{"compound": "hydroxylated α-Al2O3(0001) surface with 15.3 nm⁻² of bridging OH", "system": "reaction O-H* + (O)2Si(OEt)2* → (O)3Si(OEt)* + EtOH (later ligand exchange; following O-H* + Si(OEt)4 → O-Si(OEt)3* + EtOH and then O-H* + O-Si(OEt)3* → (O)2Si(OEt)2* + EtOH; the grafted Si is bonded to two O of the surface), lateral cell size 1.37 nm²", "method": "r²SCAN+rVV10", "product bond length r(Si–O) for the newly formed bond [Å]": 1.62}
{"compound": "β-Ga2O3(010) carrying OH groups at 5.8 per nm² terminal and 5.8 per nm² bridging", "system": "reaction O-H* + SiH3(NiPr2) → O-SiH3* + HNiPr2 (first ligand exchange), lateral cell size 1.37 nm²", "method": "r²SCAN+rVV10", "remark": "other bonds change too", "product bond length r(Si–O) for the newly formed bond [Å]": 1.63}